Computed values

| formula | space group | system | method | total spin magnetic moment of the cell [Bohr magnetons] | maximum local spin moment [Bohr magnetons] |
|---|---|---|---|---|---|
| InBi₃O₆ | R3̄ | substitutional As impurity at the O site (As_O) (4-fold site), site fraction 1/24 | DFT-LDA | 1 | 0.533 |
| thortveitite (scandium disilicate) | - | Sc-site Na, site fraction 1/6 | r2SCAN+rVV10 | 2 | 0.282 |